Li₆RuN₄ (P4₂/nmc)
functional: DFT (r2SCAN)
splitting between the top valence band and the next same-spin band: 0.36 eV

Sr2CdPuO6 (P21/c)
functional: DFT (r2SCAN)
splitting between the top valence band and the next same-spin band: 0.00 eV

manganese borohydride (I4₁/acd)
functional: DFT (r2SCAN)
splitting between the top valence band and the next same-spin band: 0.00 eV

NaPuSn₂Cl₈ (P1̄)
functional: r2SCAN+rVV10
splitting between the top valence band and the next same-spin band: 0.09 eV
energy separation between the spin-up and spin-down valence-band maxima: 0.95 eV

K₃TlU₂Te₆ (C2/m)
functional: r2SCAN+rVV10
splitting between the top valence band and the next same-spin band: 0.09 eV

RbGdCdSe₃ (Cmcm)
functional: r2SCAN+rVV10
splitting between the top valence band and the next same-spin band: 0.00 eV

12R-Ba₄CeMn₃O₁₂
functional: r2SCAN+U
splitting between the top valence band and the next same-spin band: 0.06 eV

Ba2GdRuO6 (Fm-3m)
functional: DFT (r2SCAN)
splitting between the top valence band and the next same-spin band: 0.22 eV

K₃Mn₂Br₂Cl₅ (I4/mmm)
functional: r2SCAN+U+rVV10
splitting between the top valence band and the next same-spin band: 0.00 eV

CaGdAgF₆ (P6̄)
functional: DFT (r2SCAN)
splitting between the top valence band and the next same-spin band: 0.00 eV

CsFeIO₆ (P312)
functional: DFT (r2SCAN)
splitting between the top valence band and the next same-spin band: 0.26 eV

europium(III) fluoride (P3̄m1)
functional: DFT (r2SCAN)
splitting between the top valence band and the next same-spin band: 0.03 eV
energy separation between the spin-up and spin-down valence-band maxima: 1.68 eV